Calculated properties

Crystal; Space group; Case; Method; Remark; Result
tetragonal ZrO2; -; Cu_i; hybrid DFT (HSE06); "a lower state may be missing; this method missed its lab check on levels"; emission width at 300 K (electron capture at charge +2) 0.79 eV
interstitial hydrogen in low-density amorphous InGaZnO4 (4.75 g/cm³); -; 168-atom model no. 5, EF = E_CBM, chemical potential from ½H2; hybrid DFT (HSE06); "a learned potential made the glass; the activation energy is too high, to judge by measurements"; lowest formation energy plus long-range migration barrier (charge +1) 0.75 eV
gaseous SnMeF; -; name: fluoro(methyl)tin; CCSD(T)//ωB97X-D3(BJ); not checked against measurements; "vertical ionization energy 9.01 eV; adiabatic ionization energy 8.73 eV; vertical electron affinity 0.80 eV; adiabatic electron affinity 0.91 eV; anion vertical detachment energy 0.98 eV"
tetragonal Ta5Ni4P4; I4/m; r2SCAN-optimized geometry; r2SCAN + Boltzmann transport with a constant mean free path; this method missed its lab check; "apparent carrier density from the size of the mean Hall coefficient at 295 K 2.45 ×10²² cm⁻³; Hall mobility at 295 K per nm of mean free path 1.06 cm²/(V s)"
Cu; Fm-3m; Al-N pair (Al on Cu's site and interstitial N), 108-site supercell, 3.23 Å apart, sharing 3 host neighbours, N beside 6 Cu; PBEsol on rescaled r2SCAN geometries; not checked against measurements; binding energy (positive if they attract) -0.055 eV
C2H4 on Si-terminated tetragonal MoSi2(112); -; -; detailed balance with unit sticking on optB88-vdW//rev-vdW-DF2; the same calculation in rev-vdW-DF2 missed its lab check on binding energies; "log10 of the desorption rate constant in s⁻¹ (200 °C) 4.0; log10 of the desorption rate constant in s⁻¹ (300 °C) 6.3; log10 of the desorption rate constant in s⁻¹ (400 °C) 7.8"
YAG (Y3Al5O12); Ia-3d; B_Y; r2SCAN with HSE06 band edges + a polaron self-interaction correction; such peaks were too low in GaN; emission peak if radiative (electron capture at charge +1) 3.35 eV
cubic CoSi; P2_13; unsupported (100) film with a thickness of 0.66 nm, made, thickness: 12 atomic layers, both terminations: Co/Si, cut 0.87 Å above the next Co/Si layer, top-face adsorbate: F (ordered, 5.2 atoms/nm²), T: 300 K, current: in-plane <100> axis of higher conductance; DFT (r2SCAN); "not checked against measurements; magnetic here, unlike the bulk, perhaps spuriously; functionals differ widely on its moments"; "ballistic conductance per width (Fermi level shifted by -0.2 eV) 3.07 G₀/nm; ballistic conductance per width (Fermi level shifted by -0.1 eV) 2.72 G₀/nm; ballistic conductance per width (Fermi level shifted by +0.1 eV) 2.14 G₀/nm; ballistic conductance per width (Fermi level shifted by +0.2 eV) 1.52 G₀/nm"
SiCl3Br⁻(g) → SiCl2Br⁻(g) + Cl(g); -; -; ωB97M-V//ωB97X-D3(BJ); not checked against measurements; dissociation energy at 0 K 2.47 eV
amorphous Ga-Zn oxide (Ga:Zn = 1:5); -; "O atom (bonded to 2 Ga and 1 Zn; 3.29 Å from the defect) at interstitial H (charge -1; as H on metal; nearest metals Zn at 1.7 Å, Zn at 2.0 Å, Zn at 2.2 Å, Zn at 3.0 Å and Ga at 3.2 Å)"; DFT (r2SCAN); "not checked against measurements; a learned potential made the glass; usually not the lowest form at this charge; without the cell's charged background, about 0.2 eV higher per unit of positive charge; with the core hole its sign may differ"; "initial-state O 1s binding-energy shift (relative to its element's mean in the defect-free film) 0.12 eV; initial-state O 1s binding-energy shift (relative to the same atom without the defect) -0.06 eV"
interstitial H in a stack of monoclinic HfO2(010) between Mo(110) electrodes with 5.6 more O per nm²; -; in the electrode, 3.3 Å from interface 1, 9.4×10¹³ cm⁻²; hybrid DFT (HSE06); one site in one model; Bader charge of the H atom -0.55 e
germanium–zirconium neutral-atom pair in isolation; -; classical trajectories on the repulsive branch of the lowest potential curve found, at the stated c.m. energy; scalar-relativistic CCSD(T); "not checked against measurements; less sure, as one determinant describes the pair poorly"; "momentum-transfer cross section (at 100 eV) 4.41 Å²; momentum-transfer cross section (at 300 eV) 2.70 Å²; momentum-transfer cross section (at 1000 eV) 1.45 Å²; momentum-transfer cross section (at 3000 eV) 0.775 Å²"
amorphous SiO2 with 1.4 free OH per nm²; -; "etch step (*O)2SiF2 + H2O(g) → (*O)SiF2(OH) + *OH (H2O breaking the Si-O back bond; once the site has reacted with 1 HF), at the Si that starts bonded to F at 1.58, F at 1.58, O at 1.59 and O at 1.60 Å, whose 1.60 Å bond breaks, 1.45 nm² cell"; transition-state theory on HSE06-D3(BJ)//r2SCAN+rVV10; "r2SCAN+rVV10 missed its lab check on barriers; one patch of a glass that a learned potential made; one site of one small amorphous model; the surface is metastable, as it has a lower form"; "log10 of the rate of crossing the barrier in s⁻¹ (from the gas at 1 Torr, per free site, 25 °C) -9.4; log10 of the rate of crossing the barrier in s⁻¹ (from the gas at 1 Torr, per free site, 250 °C) -4.6; log10 of the rate of crossing the barrier in s⁻¹ (from the gas at 1 Torr, per free site, 600 °C) -1.8; log10 of the rate constant of crossing the barrier in s⁻¹ (from the adsorbed state, 25 °C) -4.7; log10 of the rate constant of crossing the barrier in s⁻¹ (from the adsorbed state, 250 °C) 2.2; log10 of the rate constant of crossing the barrier in s⁻¹ (from the adsorbed state, 600 °C) 5.9"
Ir_2/ML-MoTe2 (ML = monolayer); -; no reaction with the surface; DFT (PBEsol); "the same calculation in r2SCAN+rVV10 missed its lab check; rests on an intact structure that is metastable against reacting with the surface"; energy of the heaped or upright form less the flat-lying form 0.68 eV
O vacancy with added H and F near the interface of amorphous Al2O3 on amorphous InGaZn4O7; -; 0.2 Å from interface 1 on the amorphous Al2O3 side; DFT (r2SCAN); "one site in one model; a nearby site is lower; a lower state of another sort isn't counted; a lower structure may be missing; not checked against measurements"; "binding energy (positive if bound) relative to a free H atom and a free F atom (charge +2 before and after) 8.01 eV; binding energy (positive if bound) relative to a free H atom and a free F atom (Fermi level at the VBM of amorphous InGaZn4O7) 8.01 eV; binding energy (positive if bound) relative to a free H atom and a free F atom (Fermi level at mid-gap of amorphous InGaZn4O7) 8.01 eV; binding energy (positive if bound) relative to a free H atom and a free F atom (Fermi level at the CBM of amorphous InGaZn4O7) 8.01 eV"
interstitial C at the metastable form of the coincidence interface of NiAl(110) with N-terminated wurtzite AlN(000-1); -; A = 0.93 nm² per solute, coincidence lattice of 8:11 surface meshes, azimuthal rotation 12.4°, AlN strained by 3.7% and -2.7%; RPBE; "the same calculation in r2SCAN missed its lab check; an idealized interface, with no sites tried inside the AlN; the clean interface may be only metastable; the conductor would break within itself first; the fracture surfaces are metastable"; Rice-Wang change in the work of separation per solute atom (negative if embrittling) (solute on the NiAl fracture surface) -0.05 eV
gas-phase reaction Cu(dmap)2 → Cu(dmap) + dmap; -; dmap: 1-dimethylamino-2-propoxo; a collision-limit estimate on ωB97M(2)//PBE0-D3(BJ); not checked against measurements; "log10 of an upper bound on the high-pressure rate constant in s⁻¹ (200 °C) -17.0; log10 of an upper bound on the high-pressure rate constant in s⁻¹ (300 °C) -10.2; log10 of an upper bound on the high-pressure rate constant in s⁻¹ (400 °C) -5.5"
MgO; -; Cu_Mg, 1×10²⁰ cm⁻³ of defects in the -1 charge state, neglecting phonon-carrier scattering; r2SCAN + T-matrix and Boltzmann transport; "this method missed its lab check on dopants that give free carriers; the defect's scattering is probably a little low"; lattice thermal conductivity at 300 K (with only the defect's force-constant change) 44.4 W/(m K)
lone Ag adatom on a single pseudomorphic Ag layer supported on Pt(111); -; -; RPBE; "not checked against measurements; the added element's arrangement is assumed"; hopping diffusion barrier in the easiest direction 0.040 eV
Cu2O(100) with 5.6 bridging OH per nm² (a model of copper's native oxide), carrying the product of Mo(CO)6 → Mo(CO)5* + CO; -; reaction Mo(CO)5* + H2 → Mo(CO)5(H2) (which leaves the surface), 1.43 nm² cell, gas at 10 Pa; transition-state theory on rev-vdW-DF2//r2SCAN+rVV10; "not checked against measurements; a structure isn't fully relaxed; an upper limit; the final products' energy is unknown"; "log10 of the net rate per site in s⁻¹, ignoring competing reactions (150 °C) -4.5; log10 of the net rate per site in s⁻¹, ignoring competing reactions (250 °C) -2.9; log10 of the net rate per site in s⁻¹, ignoring competing reactions (350 °C) -1.8; log10 of the net rate per site in s⁻¹, ignoring competing reactions (450 °C) -1.0"
the fourth transition state in the aqueous cleavage of the Ge-O bond of Ge(OH)3-OGeH3 (a cluster model of GeO2) by water; -; "3 further explicit waters, in pure water, associative path; at this point: Ge-O breaks"; B3LYP-D4/C-PCM; -; "Ge-O distance (bond to the leaving group) 2.375 Å; magnitude of the imaginary frequency 74 cm-1"
amorphous InGaZnO_x (In/Ga/Zn molar ratio 4/1/1); -; "O atom (neighbours Ga at 1.94 Å (which has 4 O), Ga at 1.98 Å (3 O), In at 2.23 Å (6 O), In at 2.41 Å (5 O); 1.71 Å from the defect) at an O vacancy (charge 0; the missing O was bonded to 1 In and 2 Ga; nearest metals Ga at 1.4 Å, In at 1.9 Å, Ga at 2.0 Å, In at 3.5 Å and In at 3.6 Å), 1 eV smearing, energy calibration from the experimental ZnO peak position"; LAK with a full core hole on r2SCAN geometries; "not checked against measurements; a learned potential made the glass"; "peak cross-section of the O K-edge absorption (1st of 2 peaks) 1.12 Mb; peak cross-section of the O K-edge absorption (2nd of 2 peaks) 0.91 Mb"
interstitial H near the interface of amorphous ZrO2 on amorphous Al2O3; -; 0.6 Å into the amorphous Al2O3 from interface 1, bonded to 1 O at charge +1, bonded to 2 Zr at charge -1, Fermi level at the VBM of amorphous ZrO2, against H2 molecules; hybrid DFT (HSE06); "one site in one model; not checked against measurements"; "formation energy (charge +1) -2.89 eV; formation energy (charge 0) 2.49 eV; formation energy (charge -1) 4.63 eV"
gaseous C2H2; -; name: acetylene; CCSD(T)//ωB97X-D3(BJ); -; "vertical ionization energy 11.52 eV; adiabatic ionization energy 11.34 eV"
α-AlF3(01-12) plus one AlF3 unit; -; reaction Al(CO)* + 3 F* → AlF3(CO)(g) at the added Al atom (originally bonded to 5 F), lateral cell area of 1.92 nm²; HSE06-D3(BJ)//r2SCAN+rVV10; "not checked against measurements; a state may be metastable"; desorption energy of the etch product 2.43 eV
gaseous InCl(OiPr); -; name: chloro(isopropoxo)indium; r2SCAN-D4//ωB97X-D3(BJ); "not checked against measurements; the ion is at best metastable"; adiabatic ionization energy 7.53 eV
silicon nitride wet-etch step in which aqueous HF with HCl breaks the Si-N bond of the model cluster SiF3-NHSiH3; -; reactants plus 3 explicit H2O, preformed etchant complex conc. 1 M, associative mechanism; LC-ωPBE-D3(BJ)/SMD//B3LYP-D4; "this method missed its lab check; ωB97M-V's Si-N barriers are far below those from measured etch rates"; "Gibbs energy barrier at 25 °C (largest rise from the reactants or any minimum reached first) 65.8 kJ/mol; log10 of the Eyring rate per bond in s⁻¹ (25 °C, 1 mol/L of preassociated etchant) 1.3"
first transition state in the aqueous cleavage of the Si-C bond of Si(OH)3-CH(SiH3)2 (a cluster model of SiC or SiCO) by acid hydrolysis with H3O⁺; -; "3 further explicit waters, etchant at 1 mol/L, dissociative path; at this point: H transfer"; B3LYP-D4/C-PCM; -; "Si-C distance (bond to the leaving group) 1.963 Å; magnitude of the imaginary frequency 1152 cm-1"
GaP; -; Ti_Ga, 1×10²⁰ cm⁻³ of defects in the +1 charge state, neglecting phonon-carrier scattering; HSE06 (partly with r2SCAN force constants) + T-matrix and Boltzmann transport; "the same calculation in r2SCAN missed its lab check on dopants that give free carriers; the defect's scattering is probably a little low; from a small supercell, whose images affect the defect strongly"; "reduction of the lattice thermal conductivity at 300 K 54 %; added thermal resistivity at 300 K 10 m K/kW"
rutile TiO2 with 2 Al for Ti and 1 O vacancy in 16 formula units; -; lowest arrangement found, (001) film at -1% biaxial strain, space group Fmm2, the ideal rutile cell's axes a ≤ b; DFT (LDA); "not checked against measurements; the rutile cell can't hold a distortion that may lower it; functionals disagree on whether it's polar; undoped rutile TiO2 comes out much too soft; includes local shifts around the defects"; "mean polar displacement of Ti along a 0.033 Å; mean polar displacement of Ti along b 0.033 Å; mean polar displacement of Ti along c 0.000 Å"
gas-phase reaction e + VO2(OH) → OH⁺ + VO2 + 2e; -; -; PBE0-D3(BJ)//ωB97X-D3(BJ); not checked against measurements; thermochemical threshold energy at 0 K 17.40 eV
reaction Al(N(CH3)2)3* → Al(N(CH3)2)2* + N(CH3)2* on Al/Rh-terminated RhAl(110) precovered with 12.4 F per nm²; -; simulation cell of 1.77 nm² in the surface plane; harmonic transition-state theory on RPBE//rev-vdW-DF2; "the layer has a lower arrangement that the search missed; the surface itself rearranges; the layer rearranges into a lower form than its reference; may include a further rebuilding of the surface; may be too fast, as any rise to the separated fragments isn't counted"; log10 of the reaction probability per collision from the gas (300 °C, if the layer doesn't block it) -7.6